First-principles data

compound	system	method	⁷³Ge quadrupolar coupling constant [MHz]	Voronoi spin population of the atom [electrons]
argutite (germanium oxide)	vanadium incorporated on the germanium sublattice, charge -1, spin 1, about D2h symmetry, nucleus: Ge with 6 O at 1.84 to 1.93 Å, 2.87 Å from the atom with the most spin, mean of 2 alike	r²SCAN on HSE06 geometries	-23.5	0.010